At the GW (G0W0 from PBE) level, LuNbO4 [P-4m2] (at 10 GPa) (remark: doubtful: the step to a band edge, which was taken from another method's bands, may not hold here) shows a calculated band gap E<sub>g</sub> of 0.9 eV.
At the RPBE+U level, EuTe [Fm-3m] shows a maximum site-projected spin moment of 6.867 Bohr magnetons. Experiment gives EuTe (Fm-3m) an ordered moment of 6.94 μB (NaCl type, for Eu, extrapolated to 0 K).